r²SCAN+rVV10 gives Pb₉TiO₁₁ (space group P4) a net spin moment of 0.0 Bohr magnetons per atom.
r2SCAN meta-GGA predicts that Y₇MgZr₈N₁₆ (space group P1̄) has a net spin moment of 0.0 Bohr magnetons per atom.
r2SCAN meta-GGA predicts that ZnTi₄N₃ (space group P6₃/mmc) has a net spin moment of 0.0 Bohr magnetons per atom.
r²SCAN+rVV10 gives HfMo2O8 (space group P-31c) a net spin moment of 0.0 Bohr magnetons per atom.
r2SCAN meta-GGA predicts that Y5Ni2Bi (space group I4/mcm) has a net spin moment of 0.0 Bohr magnetons per atom.
r²SCAN+U gives Li₄Ni₃Ti₃Sb₂O₁₆ (space group P1) a net spin moment of 0.0 Bohr magnetons per atom.
DFT (PBEsol) gives W7Mo (space group R-3m) a net spin moment of 0.0 Bohr magnetons per atom.
r2SCAN meta-GGA gives Ti2Ge3Si (space group C2221) a net spin moment of 0.0 Bohr magnetons per atom.